compound, theory, remark, result
tetragonal Mo5Si3 (101)/hexagonal Nb3Se4 (10-10), r2SCAN+rVV10, -, work of separation 2.23 J/m²; shortest distance across 2.46 Å; contact potential 0.61 eV
I4/mcm Zr2Ni(110) on Pnnm RuP2(010), r2SCAN+rVV10, this method failed a lab check: work of separation, work of separation 3.71 J/m²
tetragonal MgH2 (110)/tetragonal InGaAs2 (100) [zincblende (110)], r2SCAN+rVV10, -, work of separation 0.53 J/m²; shortest distance across 1.63 Å; interface dipole -0.17 eV
I4/mmm Ca4Bi2O(001) on I4/mmm Ba2ZnN2(001), r2SCAN+rVV10, -, work of separation 0.71 J/m²; shortest distance across 2.30 Å; interface dipole 3.04 eV